DFT results

O₁₂S₃Y₂ in R3̄c was studied in r2SCAN, where its hole Fröhlich coupling constant equals 11.4.

Within r2SCAN, BaNb2O3(PO4)2 in R-3c is found to have a hole Fröhlich coupling constant of 7.57.

CsGaS₂-mC16 in C2/c was studied in r²SCAN+rVV10 and r²SCAN, where its hole Fröhlich coupling constant equals 5.65.

In₂O₁₂W₃ in Pbcn was studied in r2SCAN, where its hole Fröhlich coupling constant equals 7.52.

MgS in P63mc was studied in r2SCAN, where its hole Fröhlich coupling constant equals 2.46 and its polaron binding energy Ep (holes) equals 137 meV.

Cl₆Na₃Rh in P3̄1c was studied in r2SCAN, where its hole Fröhlich coupling constant equals 9.95.

NOS₂Y₃ in C2/m was studied in r2SCAN, where its hole Fröhlich coupling constant equals 2.22, its polaron binding energy Ep (holes) equals 121 meV and its polaronic hole mass equals 2.2 m0.

Ba2Si3O8 in P21/c was studied in r2SCAN, where its hole Fröhlich coupling constant equals 18.3.

Within r²SCAN+rVV10 and r²SCAN, Al₂Mg₂S₃Te₂ in P3̄m1 is found to have a hole Fröhlich coupling constant of 1.33, a polaron binding energy Ep (holes) of 52 meV and a polaronic hole mass of 0.99 m0.

Within r2SCAN, LaO₁₉Ta₇ in P6̄c2 is found to have a hole Fröhlich coupling constant of 5.99.

Within r2SCAN, 8H-SZn in P6₃mc is found to have a hole Fröhlich coupling constant of 1.13, a polaron binding energy Ep (holes) of 49 meV and a polaronic hole mass of 1.4 m0.

MoS₃SeW in P3m1 was studied in r²SCAN+rVV10 and r²SCAN, where its hole Fröhlich coupling constant equals 0.015, its polaron binding energy Ep (holes) equals 0.60 meV and its polaronic hole mass equals 0.88 m0.